Calculations on CuGaTeS (Cc, no. 9) with HSE06 + spin-orbit coupling yield an intrinsic Seebeck coefficient at 900 K with DOS scattering of -856 uV/K.